DFT-r2SCAN predicts that a neutral Si-on-Ni antisite (4-fold site) in LaNi2Si2 (P4/nmm) (30-atom cell, from the pure elements) has an E_form of 0.15 eV.
optB88-vdW predicts that a neutral Vac_Te center in HfSeTe (C2/m, #12) (36-atom supercell, referenced to the pure elements) (remark: doubtful: it includes the strain energy of another functional's geometry) has an E_form of 2.97 eV.